Simulation summary

Compound & Case & Theory & Remark & Onset of the O K-edge absorption (where the cross-section reaches 0.25 Mb) [eV] & Centroid of the O K-edge absorption (over 528 to 548 eV) [eV] & Peak energy of the O K-edge absorption (1st of 3 peaks) [eV] & Peak energy of the O K-edge absorption (2nd of 3 peaks) [eV] & Peak energy of the O K-edge absorption (3rd of 3 peaks) [eV] \\
\hline
amorphous InGaZnO4 of low density (5.53 g/cm³) & O atom (neighbours Ga at 1.81 Å (which has 4 O), In at 2.09 Å (5 O), In at 2.15 Å (5 O), Zn at 2.37 Å (5 O)), defect-free, quenched sample 8, 1 eV broadening, energy scale calibrated to ZnO's measured peak & r2SCAN with half a core hole & such values missed their lab check; a learned potential made the glass & 532.24 & 539.09 & 533.6 & 536.3 & 538.4 \\
amorphous multicomponent oxide with In, Ga and Zn cations in a mole ratio of 1:1:2 & O atom (neighbours Ga at 1.91 Å (which has 3 O), Zn at 2.11 Å (4 O), In at 2.12 Å (5 O), In at 2.31 Å (6 O); 2.36 Å from the defect) at an O vacancy (charge 0; the missing O was bonded to 1 In, 1 Ga and 1 Zn; nearest metals Ga at 1.4 Å, In at 1.8 Å, Zn at 2.4 Å, Zn at 3.2 Å and Zn at 3.3 Å), 1 eV smearing, energy calibration from the experimental ZnO peak position & LAK with a full core hole on r2SCAN geometries & such values missed their lab check; a learned potential made the glass & 531.26 & 538.62 & 532.4 & 536.8 & 538.7 \\